Computed values

the gas-phase dissociative ionization e⁻ + RhO2 → RhO + O⁺ + 2 e⁻ by B2GP-PLYP-D3(BJ)//ωB97X-D3(BJ) (remark: not checked against measurements) -> thermodynamic threshold energy at 0 K 18.42 eV
gas-phase dissociative ionization e⁻ + GaMe2(dmp) → GaMe(dmp) + CH3⁺ + 2 e⁻, dmp: 3-dimethylaminopropyl by r2SCAN-D4//ωB97X-D3(BJ) (remark: not checked against measurements) -> thermodynamic threshold energy at 0 K 13.20 eV